Task: estimate the PET-MAD-S 1.6 (machine-learned potential) result for a neutral Pd-on-La antisite defect (Pd(La)) in intermetallic La₂IrPd₃Ga₄ (space group P4̄m2) (30-atom supercell, elemental reference states).
Answer: E_f 3.16 eV

Task: estimate the PET-OMAD-S (machine-learned potential) result for a neutral Pt vacancy defect (Vac(Pt)) in intermetallic MgZr₂Pt₂ (space group P4/mbm) (30-atom supercell, elemental reference states).
Answer: E_f 2.80 eV

Q: What does GGA-PBEsol give for a neutral Se vacancy defect (Vac(Se)) (site 4 of 5) in ordered ZnS₀.₃₇₅Se₀.₆₂₅ (space group R3m) (48-atom supercell, elemental reference states)?
A: The E_f is 3.38 eV.

Q: What does r²SCAN+rVV10 give for a neutral Ta-on-Mo antisite defect (Ta(Mo)) in intermetallic Ta₄MoCr (space group P4/mmm) (24-atom supercell, elemental reference states)?
A: The E_f is 0.77 eV.

Task: estimate the GGA-PBEsol result for a neutral La-on-Zr antisite defect (La(Zr)) in La₂Zr₂O₅Te₂ (space group I4/mmm) (33-atom supercell, elemental reference states).
Answer: E_f 0.35 eV

Q: What does r²SCAN+rVV10 give for a neutral Fe vacancy defect (Va(Fe)) in intermetallic ScVFe₄ (space group F4̄3m) (24-atom supercell, elemental reference states) (remark: doubtful)?
A: The E_f is 2.31 eV.

Task: estimate the BEEF-vdW result for a neutral P vacancy defect (Vac(P)) in potassium platinum phosphide (K₄PtP₂) (space group R3̄m) (28-atom supercell, elemental reference states) (remark: doubtful: it includes the strain energy of another functional's geometry).
Answer: E_f 1.76 eV

Task: estimate the HSE06 hybrid DFT result for a neutral Se vacancy defect (Vac(Se)) (next to 4 Hg) in Cd₃Hg₃S₄Se₂ (space group P3m1) (36-atom supercell, elemental reference states) (remark: doubtful: it includes the strain energy of another functional's geometry).
Answer: E_f 1.89 eV

Task: estimate the HSE06 hybrid DFT result for a neutral Ti vacancy defect (Vac(Ti)) in intermetallic Ca₂TiIr₃ (space group P6₃/mmc) (36-atom supercell, elemental reference states) (remark: doubtful: it includes the strain energy of another functional's geometry).
Answer: E_f 3.52 eV

Task: estimate the GGA-PBEsol result for a neutral Sc-on-Y antisite defect (Sc(Y)) in Y₂Sc₂BBr₅ (space group C2/m) (30-atom supercell, elemental reference states).
Answer: E_f 0.19 eV

Q: What does GGA-PBEsol give for a neutral Hf-on-Zn antisite defect (Hf(Zn)) in intermetallic Hf₄Ir₃Zn (space group I4/mmm) (32-atom supercell, elemental reference states)?
A: The E_f is 0.75 eV.

Q: What does GGA-PBEsol give for a neutral C vacancy defect (Vac(C)) (next to 6 Hf) in Hf₂Zr₂C₃O (space group R3̄m) (32-atom supercell, elemental reference states)?
A: The E_f is 1.35 eV.

Task: estimate the optB88-vdW result for a neutral Pt vacancy defect (Vac(Pt)) (next to 6 Te) in ordered PtSe₁.₂Te₀.₈ (space group P1̄) (30-atom supercell, elemental reference states) (remark: doubtful: it includes the strain energy of another functional's geometry).
Answer: E_f 1.51 eV

Task: estimate the optB88-vdW result for a neutral Sb vacancy defect (Vac(Sb)) (4-fold site) in barium scandium palladium antimonide (Ba₂ScPd₄Sb₃) (space group P4̄m2) (30-atom supercell, elemental reference states) (remark: doubtful: it includes the strain energy of another functional's geometry).
Answer: E_f 3.38 eV

Task: estimate the SevenNet-0 (machine-learned potential) result for a neutral vanadium vacancy defect (Va(V)) in intermetallic V₂MoRu (space group P4/mmm) (32-atom supercell, elemental reference states).
Answer: E_f 2.15 eV

Task: estimate the r²SCAN+D3(BJ) result for a neutral S vacancy defect (Vac(S)) (site 4 of 4) in tantalum tin sulfide (TaSn₃S₈) (space group P2/m) (24-atom supercell, elemental reference states).
Answer: E_f 2.31 eV